Computed values

According to DFT (r2SCAN), Cd₂ZnS₃(100) (space group No. 5) (18.0 Å film) has a conduction band minimum below the vacuum level of 4.2 eV.